Computed values

| crystal | symmetry | system | functional | remark | result |
|---|---|---|---|---|---|
| ScZr3Co8 | R3m | - | PBEsol | - | density of states within about 0.4 eV of the Fermi energy 1.245 states/eV per atom |
| RaSrCaFeS6 | F-43m | spins alternating (001) planes | PBEsol | - | density of states within about 0.4 eV of the Fermi energy 0.821 states/eV per atom; maximum spin magnetic moment on a single atom 2.007 Bohr magnetons; energy relative to the ferromagnetically initialized state 35.20 meV per Fe atom |
| IrCo2Ni2Si10 | R3m | - | r2SCAN | - | density of states within about 0.4 eV of the Fermi energy 0.202 states/eV per atom |
| Nb2NiAl3 | P63/mmc | (10-10)-plane biaxial strain: +2.4%, cell clamped out of plane | r2SCAN | - | density of states within about 0.4 eV of the Fermi energy 0.493 states/eV per atom; E_strained − E_unstrained 20.60 meV/atom; average in-plane normal stress (+ tensile, − compressive) 9.089 GPa |
| AlInBi4Se8 | P2/m | +2% uniaxial strain along [100] | PBEsol | doubtful: it relaxed to a cell whose proportions differ from the given one's by over 8% | density of states within about 0.4 eV of the Fermi energy 0.387 states/eV per atom; E_strained − E_unstrained 1.414 meV/atom; uniaxial tensile stress (negative in compression) 0.929 GPa |
| HfZrTa4Mo2C6 | Pm | (010)-plane biaxial strain: +1.5%, cell clamped out of plane | r2SCAN+SOC | - | density of states within about 0.4 eV of the Fermi energy 0.271 states/eV per atom |
| Sn3CuAg2 | R-3c | - | r2SCAN | - | density of states within about 0.4 eV of the Fermi energy 0.355 states/eV per atom |
| NTe | Cmcm | relaxed from P21/c | LDA | - | density of states within about 0.4 eV of the Fermi energy 0.241 states/eV per atom; relative energy vs. the Cmcm polymorph -1.52 meV/atom |